| crystal | symmetry | system | theory | remark | orientationally averaged effective hole mass (harmonic average) [mₑ] |
|---|---|---|---|---|---|
| ZrGe<sub>3</sub>O<sub>8</sub> | C2/m | - | r²SCAN | - | 1.550 |
| Zr2N2O | I4/mmm | +3% biaxial strain in the (100) plane, other dimensions held | GLLB-SC | doubtful | 0.860 |
| C<sub>24</sub>H<sub>20</sub>ClNO<sub>2</sub>Te<sub>2</sub> | P-1 | - | HSE06+D3(BJ) | doubtful | 5.297 |
| GaIn<sub>6</sub>ScN<sub>8</sub> | P3m1 | - | PBEsol | doubtful: the gap is so narrow that the bands may be inverted | 0.184 |